monoclinic zirconium(IV) oxide [P21/c], Sn-for-Zr substitution (SnZr), charge -1, spin 1/2, about C1 symmetry, nucleus: O with 3 Zr at 2.13 to 2.21 Å and 1 Sn at 2.32 Å, 2.32 Å from the atom with the most spin; HSE06 (remark: this charge is never the stable one); ¹⁷O A-tensor eigenvalue of smallest magnitude: -89.8 MHz; ¹⁷O A-tensor eigenvalue of intermediate magnitude: -90.2 MHz; principal component of A(¹⁷O) with the largest absolute value: -123 MHz; core spin-polarisation contribution to A_iso(¹⁷O): 7.83 MHz